Calculations on a surface Hf atom (bonded to 6 O, and to Br of the adsorbate; 3.1 Å below the adsorbate-free surface's top heavy atom) beside intact adsorbed SiBr4 on amorphous HfO2 with a surface OH density of 6.7 nm⁻² (adsorbed at an areal density of 0.84/nm²) with PBEsol ΔSCF on r²SCAN+rVV10 geometries (remark: its lab check passed, but had no case like this; one small patch, and a learned potential made the glass; at best metastable, as a reacted form is lower; less sure for a transition metal in a compound) yield a core-level Hf 4f7/2 binding-energy shift (relative to the substrate's own line) of 0.45 eV.